| Formula | System | Method | Remark | Result |
|---|---|---|---|---|
| amorphous oxide with a metal composition of In:Ga:Zn = 2:2:1 | Ga atom (neighbours O at 1.84, 1.92, 1.95, 2.02 and 2.17 Å; nearest metal Zn at 3.08 Å; 2.49 Å from the defect) at interstitial H (charge +1; as a hydroxyl; nearest metals Ga at 2.5 Å, Zn at 2.6 Å, In at 2.8 Å, In at 2.8 Å and In at 3.0 Å) | r2SCAN | such values missed their lab check; a learned potential made the glass; the sign means little, as η is near 1 | ⁷¹Ga quadrupolar coupling constant C_Q -16.3 MHz; electric-field-gradient (EFG) asymmetry η 0.99 |
| Pt(111) (clean surface) | MoCl5 adsorbed on a full inhibitor layer of ethanol (bound by EtOH → C2H5O* + ½ H2; 4.2 per nm²), less one molecule per cell,, cell footprint 1.67 nm² | rev-vdW-DF2//r²SCAN+rVV10 | not checked against measurements | non-dissociative adsorption energy (negative if bound) -1.23 eV |
| CHC adlayer on the Rh(111) surface | 1.01 nm² of surface per periodic cell | optB88-vdW//rev-vdW-DF2 | the surface itself rearranges | ΔE_f per adsorbate at 9.9 nm^-2 vs. CH4(g) and H2(g), mean 3.52 eV |
| one Na atom on suspended single-layer 1H-WSe2 with two vertically aligned Se vacancies, one per face | - | HSE06+rVV10 on r²SCAN+rVV10 geometries | the same calculation in r2SCAN+rVV10 missed its lab check | depth of the deepest binding site below the free-atom energy (positive if bound) 2.00 eV; transition-state energy for penetration relative to the free atom 2.83 eV; energy of the lowest-energy site referenced to the adatom on the pristine sheet -1.27 eV; transition-state energy of through-layer migration, adatom on the pristine layer as reference 3.57 eV |